Simulation summary

A surface Hf atom (bonded to 6 O, and to O of the adsorbate; 1.6 Å below the adsorbate-free surface's top heavy atom) beside reacted atomic O (turned into H2NO (with NH2 from the slab, on Hf)) on aminated monoclinic HfO2(001), with 3.8 bridging NH2 and 3.8 bridging OH per nm² (coverage 0.95 per nm²) was studied in r2SCAN on r2SCAN+rVV10 geometries (remark: the surface is metastable, as it has a lower form; other products may be lower), where its Bader atomic charge q(Hf) in the electronic ground state equals 2.63 e and its Bader charge of Hf with the core hole (hole charge included) equals 2.77 e.